Task: estimate the r2SCAN+U, with HSE06's ε∞ result for NaCo2(SeO4)2(OH)·H2O (Cm).
Answer: total (electronic + ionic) dielectric constant 8

Q: What does r2SCANh give for Cs2TeO4 (Pnma)?
A: The total (electronic + ionic) dielectric constant is 8.

Task: estimate the r2SCAN+U, with HSE06's ε∞ result for rhombohedral Ni4MgO8 (R-3m).
Answer: total (electronic + ionic) dielectric constant 10

Q: What does r2SCAN+rVV10 give for orthorhombic HgMg2S3 (Fdd2)?
A: The total (electronic + ionic) dielectric constant is 9.

Task: estimate the r2SCANh result for cubic ScBiBa2O6 (Fm-3m).
Answer: total (electronic + ionic) dielectric constant 25

Task: estimate the r²SCAN result for SrZn2O3 (Immm).
Answer: total (electronic + ionic) dielectric constant 21

Task: estimate the r²SCAN result for trigonal ZnMgO2 (P3m1).
Answer: total (electronic + ionic) dielectric constant 7

Task: estimate the r2SCANh result for orthorhombic SnZnMgO4 (Imma).
Answer: total (electronic + ionic) dielectric constant 9